r2SCAN+rVV10 predicts that tin(IV) sulfide (P-3m1) (1T phase, slip plane (0001), shear direction [1-100], remaining stresses relaxed to zero) (remark: the indices depend on the axes' setting, which may be turned 180° about c from the usual one) has a small-strain shear modulus of 9.7 GPa.
r2SCAN predicts that osmium (P63/mmc) ((0001)[2-1-10] shear loading, all other σij = 0) has a small-strain shear modulus of 277 GPa.